At the HSE06 + spin-orbit coupling level, Ag2BaGeS3Se (space group P1, triclinic) shows an undoped electrical conductivity over relaxation time along the best-conducting direction at 900 K of 0.00054 ×10¹⁸ per Ω m s, a σ2/τ (undoped, 900 K) of 0.00044 ×10¹⁸ per Ω m s and a σ3/τ (undoped, 900 K) of 0.00031 ×10¹⁸ per Ω m s.